| crystal | case | functional | remark | apparent activation energy relative to the gas-phase reactant [eV] |
|---|---|---|---|---|
| the reaction SiH(CH3)3* → Si(CH3)3* + H* on Ir(111) precovered with 7.8 Cl per nm² | 1.03 nm² cell | RPBE//rev-vdW-DF2 | the search may have missed a lower arrangement of the layer; any barrier to entering the layer is left out | 1.78 |